DFT results

Mo11Ni4N16 (P3m1); r²SCAN; B0: 292 GPa
V2Pd7Te2 (Amm2); PBEsol; E_form: -0.3 eV per atom
Ni2Mg5O8 (I4/mmm); r2SCAN+U; maximum magnetic moment on an individual atom: 1.52 Bohr magnetons; saturation magnetization: 0.29 T; abs(P(EF)): 58 %; energy of the lowest non-ferromagnetic order relative to the ferromagnetic state: 42 meV per magnetic atom
TiCaSe2 (R-3m); r²SCAN; E_form: -1.7 eV per atom
Bi5In2Ni3 (I4/mmm); r2SCAN+rVV10; atomic volume: 23 Å3/atom
RuCr2S5 (C2/c); r2SCAN+rVV10; maximum magnetic moment on an individual atom: 2.48 Bohr magnetons; saturation magnetization: 0.00 T; energy of the lowest non-ferromagnetic order relative to the ferromagnetic state: -62 meV per magnetic atom
Al3CuO6 (P21/c); r²SCAN; atomic volume: 9 Å3/atom
NbTiAgO5 (C2/m); r²SCAN; net spin moment: 0.0 μ_B/atom
Sc4CS3 (C2/m); r²SCAN; net spin moment: 0.0 μ_B/atom
Fr6Te2S (P-62m); the RPA on the volume (on r2SCAN's orbitals); V_RPA: 48.80 Å3/atom
GaLa3P4 (P3m1); r2SCAN+rVV10; D_calc: 4.89 g/cm3; decomposition energy (negative if stable): 71 meV/atom; crystal binding energy relative to isolated atoms: 5.16 eV per atom; DOS(EF): 0.09 per eV per atom
Fe3Mn4CaO12 (Im-3); r²SCAN; atomic volume: 10 Å3/atom
RuLaSiO5 (Pbam); r²SCAN; net spin moment: 0.0 μ_B/atom
Mn3CuO4 (C2/m); r2SCAN+U; atomic volume: 12 Å3/atom
Th2AsON (P3m1); r2SCAN+rVV10; shear modulus: 76 GPa; elastic modulus: 192 GPa
triclinic W2La2O9; r2SCAN+rVV10; calculated energy band gap: 3.4 eV
MnZrGe (Pnma); r²SCAN; calculated energy band gap: 0.0 eV
GaV2Nb (Fm-3m); r²SCAN; D_calc: 7.21 g/cm3; decomposition energy (negative if stable): -23 meV/atom; crystal binding energy relative to isolated atoms: 4.97 eV per atom
BeMg3O4 (P1); HSE06; calculated energy band gap: 6.2 eV
MoMn4Fe3 (R-3m); r²SCAN; D_calc: 7.43 g/cm3; decomposition energy (negative if stable): 178 meV/atom; crystal binding energy relative to isolated atoms: 3.89 eV per atom; DOS(EF): 0.55 per eV per atom
HfWN3 (Pnma); r²SCAN; B0: 323 GPa
Al4In2Mn3Te7Se5 (Pmm2); r2SCAN+rVV10; net spin moment: 0.0 μ_B/atom
In2MgSr2N4 (P21/m); r²SCAN; atomic volume: 16 Å3/atom
Fe5Mn4 (I4/mmm); r²SCAN; D_calc: 7.17 g/cm3; decomposition energy (negative if stable): 28 meV/atom; crystal binding energy relative to isolated atoms: 4.00 eV per atom; DOS(EF): 0.81 per eV per atom